[hybrid DFT (HSE06)] NbZrCu₂ in No. 99: lowest optical phonon frequency at Γ (imaginary shown as negative) = 142.6 cm^-1